[transition-state theory on ωB97M(2)//PBE0-D3(BJ)] gas-phase reaction AsH2(NMe2) → AsH3 + MeN=CH2 (remark: not checked against measurements): log10 of the high-pressure rate constant in s⁻¹ (200 °C) = -24.9, log10 of the high-pressure rate constant in s⁻¹ (300 °C) = -18.2, log10 of the high-pressure rate constant in s⁻¹ (400 °C) = -13.5
[transition-state theory on ωB97M(2)//PBE0-D3(BJ)] gas-phase reaction Sc(NHMe)3 → ScH(NHMe)2 + HN=CH2 (remark: not checked against measurements; the saddle lies below the separated products): log10 of the high-pressure rate constant in s⁻¹ (200 °C) = -5.1, log10 of the high-pressure rate constant in s⁻¹ (300 °C) = -1.0, log10 of the high-pressure rate constant in s⁻¹ (400 °C) = 1.8
[transition-state theory on r²SCAN-D4//PBE0-D3(BJ)] the gas-phase reaction SnH3(NEt2) → SnH3(NHEt) + C2H4 (remark: not checked against measurements): log10 of the high-pressure rate constant in s⁻¹ (200 °C) = -13.9, log10 of the high-pressure rate constant in s⁻¹ (300 °C) = -9.1, log10 of the high-pressure rate constant in s⁻¹ (400 °C) = -5.8
[transition-state theory on ωB97M(2)//PBE0-D3(BJ)] gas-phase reaction SeH(OMe) → Se + MeOH (remark: not checked against measurements; the products need a change of spin): log10 of the high-pressure rate constant in s⁻¹ (200 °C) = -5.7, log10 of the high-pressure rate constant in s⁻¹ (300 °C) = -2.4, log10 of the high-pressure rate constant in s⁻¹ (400 °C) = -0.1
[transition-state theory on ωB97M(2)//PBE0-D3(BJ)] gas-phase reaction Hf(OMe)4 → HfH(OMe)3 + HCHO (remark: not checked against measurements; the saddle lies below the separated products): log10 of the high-pressure rate constant in s⁻¹ (200 °C) = -11.3, log10 of the high-pressure rate constant in s⁻¹ (300 °C) = -6.8, log10 of the high-pressure rate constant in s⁻¹ (400 °C) = -3.6
[transition-state theory on ωB97M(2)//PBE0-D3(BJ)] gas-phase reaction InH2Ph → InH + C6H6 (remark: not checked against measurements): log10 of the high-pressure rate constant in s⁻¹ (200 °C) = -12.9, log10 of the high-pressure rate constant in s⁻¹ (300 °C) = -8.3, log10 of the high-pressure rate constant in s⁻¹ (400 °C) = -5.0
[transition-state theory on ωB97M-V//PBE0-D3(BJ)] gas-phase reaction SnMe3(nPr) → SnHMe3 + propene (remark: not checked against measurements): log10 of the high-pressure rate constant in s⁻¹ (200 °C) = -21.7, log10 of the high-pressure rate constant in s⁻¹ (300 °C) = -15.5, log10 of the high-pressure rate constant in s⁻¹ (400 °C) = -11.2
[transition-state theory on CCSD(T)//PBE0-D3(BJ)] gas-phase reaction BCl2(OtBu) → BCl2(OH) + Me2C=CH2 (remark: not checked against measurements): log10 of the high-pressure rate constant in s⁻¹ (200 °C) = -8.4, log10 of the high-pressure rate constant in s⁻¹ (300 °C) = -4.4, log10 of the high-pressure rate constant in s⁻¹ (400 °C) = -1.6
[transition-state theory on ωB97M(2)//PBE0-D3(BJ)] the gas-phase reaction B(OEt)3 → B(OH)(OEt)2 + C2H4 (remark: not checked against measurements): log10 of the high-pressure rate constant in s⁻¹ (200 °C) = -16.6, log10 of the high-pressure rate constant in s⁻¹ (300 °C) = -11.2, log10 of the high-pressure rate constant in s⁻¹ (400 °C) = -7.4
[transition-state theory on r²SCAN-D4//PBE0-D3(BJ)] gas-phase reaction Ge(NEt2)4 → Ge(NHEt)(NEt2)3 + C2H4 (remark: not checked against measurements): log10 of the high-pressure rate constant in s⁻¹ (200 °C) = -15.7, log10 of the high-pressure rate constant in s⁻¹ (300 °C) = -10.7, log10 of the high-pressure rate constant in s⁻¹ (400 °C) = -7.1
[transition-state theory on ωB97M-V//PBE0-D3(BJ)] the gas-phase reaction SnCl3(NEt2) → SnHCl3 + EtN=CHMe (remark: not checked against measurements): log10 of the high-pressure rate constant in s⁻¹ (200 °C) = -11.8, log10 of the high-pressure rate constant in s⁻¹ (300 °C) = -7.4, log10 of the high-pressure rate constant in s⁻¹ (400 °C) = -4.3
[transition-state theory on CCSD(T)//PBE0-D3(BJ)] the gas-phase reaction GeMe3(NEt2) → GeMe3(NHEt) + C2H4 (remark: not checked against measurements): log10 of the high-pressure rate constant in s⁻¹ (200 °C) = -15.7, log10 of the high-pressure rate constant in s⁻¹ (300 °C) = -10.7, log10 of the high-pressure rate constant in s⁻¹ (400 °C) = -7.1
[transition-state theory on CCSD(T)//PBE0-D3(BJ)] gas-phase reaction Ta(iPr)Cl4 → TaHCl4 + propene (remark: not checked against measurements; the saddle lies below the separated products): log10 of the high-pressure rate constant in s⁻¹ (200 °C) = 1.5, log10 of the high-pressure rate constant in s⁻¹ (300 °C) = 3.5, log10 of the high-pressure rate constant in s⁻¹ (400 °C) = 4.9
[transition-state theory on r²SCAN-D4//PBE0-D3(BJ)] gas-phase reaction Al(NEtMe)3 → AlH(NEtMe)2 + MeN=CHMe (remark: not checked against measurements; the saddle lies below the separated products): log10 of the high-pressure rate constant in s⁻¹ (200 °C) = -2.5, log10 of the high-pressure rate constant in s⁻¹ (300 °C) = 0.2, log10 of the high-pressure rate constant in s⁻¹ (400 °C) = 2.1
[transition-state theory on CCSD(T)//PBE0-D3(BJ)] gas-phase reaction SnCl3(NiPr2) → SnCl3(NHiPr) + propene (remark: not checked against measurements): log10 of the high-pressure rate constant in s⁻¹ (200 °C) = -16.9, log10 of the high-pressure rate constant in s⁻¹ (300 °C) = -11.6, log10 of the high-pressure rate constant in s⁻¹ (400 °C) = -7.9
[transition-state theory on r²SCAN-D4//PBE0-D3(BJ)] gas-phase reaction LaEt3 → LaHEt2 + C2H4 (remark: not checked against measurements; the saddle lies below the separated products): log10 of the high-pressure rate constant in s⁻¹ (200 °C) = 3.8, log10 of the high-pressure rate constant in s⁻¹ (300 °C) = 5.5, log10 of the high-pressure rate constant in s⁻¹ (400 °C) = 6.8
[transition-state theory on ωB97M(2)//PBE0-D3(BJ)] gas-phase reaction Sc(OMe)3 → ScH(OMe)2 + HCHO (remark: not checked against measurements; the saddle lies below the separated products): log10 of the high-pressure rate constant in s⁻¹ (200 °C) = -11.6, log10 of the high-pressure rate constant in s⁻¹ (300 °C) = -6.4, log10 of the high-pressure rate constant in s⁻¹ (400 °C) = -2.8
[transition-state theory on ωB97M(2)//PBE0-D3(BJ)] the gas-phase reaction Hf(MeCp)(OiPr)3 → Hf(MeCp)(OH)(OiPr)2 + propene (remark: not checked against measurements): log10 of the high-pressure rate constant in s⁻¹ (200 °C) = -15.3, log10 of the high-pressure rate constant in s⁻¹ (300 °C) = -10.2, log10 of the high-pressure rate constant in s⁻¹ (400 °C) = -6.6
[transition-state theory on CCSD(T)//PBE0-D3(BJ)] gas-phase reaction InEtCl2 → InHCl2 + C2H4 (remark: not checked against measurements): log10 of the high-pressure rate constant in s⁻¹ (200 °C) = -10.8, log10 of the high-pressure rate constant in s⁻¹ (300 °C) = -6.7, log10 of the high-pressure rate constant in s⁻¹ (400 °C) = -3.7
[transition-state theory on ωB97M(2)//PBE0-D3(BJ)] gas-phase reaction Zn(OEt)2 → Zn(OH)(OEt) + C2H4 (remark: not checked against measurements): log10 of the high-pressure rate constant in s⁻¹ (200 °C) = -14.2, log10 of the high-pressure rate constant in s⁻¹ (300 °C) = -9.3, log10 of the high-pressure rate constant in s⁻¹ (400 °C) = -5.8
[transition-state theory on ωB97M-V//PBE0-D3(BJ)] the gas-phase reaction Si(NiPr2)(OMe)3 → SiH(OMe)3 + iPrN=CMe2 (remark: not checked against measurements): log10 of the high-pressure rate constant in s⁻¹ (200 °C) = -19.5, log10 of the high-pressure rate constant in s⁻¹ (300 °C) = -13.8, log10 of the high-pressure rate constant in s⁻¹ (400 °C) = -9.8
[transition-state theory on ωB97M(2)//PBE0-D3(BJ)] the gas-phase reaction Ti(iPr)(NMe2)3 → TiH(NMe2)3 + propene (remark: not checked against measurements): log10 of the high-pressure rate constant in s⁻¹ (200 °C) = -3.8, log10 of the high-pressure rate constant in s⁻¹ (300 °C) = -0.9, log10 of the high-pressure rate constant in s⁻¹ (400 °C) = 1.1
[transition-state theory on CCSD(T)//PBE0-D3(BJ)] gas-phase reaction GaH2(OMe) → GaH3 + HCHO (remark: not checked against measurements; the saddle lies below the separated products): log10 of the high-pressure rate constant in s⁻¹ (200 °C) = -3.4, log10 of the high-pressure rate constant in s⁻¹ (300 °C) = -0.5, log10 of the high-pressure rate constant in s⁻¹ (400 °C) = 1.6
[transition-state theory on CCSD(T)//ωB97M-V] gas-phase reaction Mo(O)Et4 → Mo(O)HEt3 + C2H4 (remark: not checked against measurements): log10 of the high-pressure rate constant in s⁻¹ (200 °C) = 2.4, log10 of the high-pressure rate constant in s⁻¹ (300 °C) = 4.2, log10 of the high-pressure rate constant in s⁻¹ (400 °C) = 5.5